At the DFT (PBE) level, KSbSe<sub>2</sub> (P2/c, #13) shows a net magnetization of 0.00 Bohr magnetons per atom.

According to hybrid DFT (HSE06), LuOF (Pnma, #62) has a net magnetization of 0.00 Bohr magnetons per atom.

At the DFT (PBE) level, CuScSe2 (P3m1) shows a net magnetization of 0.00 Bohr magnetons per atom.

According to HSEsol, KNaCdTe2 (P3m1) has a net magnetization of 0.00 Bohr magnetons per atom.

At the DFT (r2SCAN) level, Mn<sub>2</sub>VO<sub>4</sub> (C2/m, #12) shows a net magnetization of 0.43 Bohr magnetons per atom.

At the DFT (r2SCAN) level, SmPd3Tl5 (Amm2) (remark: 4f moments left out) shows a net magnetization of 0.00 Bohr magnetons per atom.

At the r2SCAN+rVV10 level, KTiCl<sub>3</sub> (Pnma, #62) shows a net magnetization of 0.00 Bohr magnetons per atom.

At the DFT (r2SCAN) level, K2NiSe2 (Ibam) shows a net magnetization of 0.00 Bohr magnetons per atom.

At the DFT (r2SCAN) level, K<sub>2</sub>Ni<sub>3</sub>Te<sub>4</sub> (R-3m, #166) shows a net magnetization of 0.00 Bohr magnetons per atom.

At the r2SCAN+U level, Y<sub>2</sub>Mn<sub>7</sub>O<sub>10</sub> (C2/m, #12) shows a net magnetization of 0.00 Bohr magnetons per atom.

At the DFT (r2SCAN) level, BaRh2SnGe (I4mm) shows a net magnetization of 0.00 Bohr magnetons per atom.

At the r2SCAN+U level, K<sub>2</sub>MnPdCl<sub>6</sub> (P2<sub>1</sub>/m, #11) shows a net magnetization of 0.00 Bohr magnetons per atom.

According to DFT (r2SCAN), ThMnCuGe2 (I-4m2) has a net magnetization of 0.71 Bohr magnetons per atom.

At the r2SCAN+rVV10 level, Rb<sub>2</sub>TcI<sub>6</sub> (Fm-3m, #225) shows a net magnetization of 0.00 Bohr magnetons per atom.

At the r2SCAN+D3 level, 1T-HfSe<sub>2</sub> (P-3m1, #164) shows a net magnetization of 0.00 Bohr magnetons per atom.

According to hybrid DFT (HSE06), K<sub>3</sub>BF<sub>6</sub> (Fm-3m, #225) has a net magnetization of 0.00 Bohr magnetons per atom.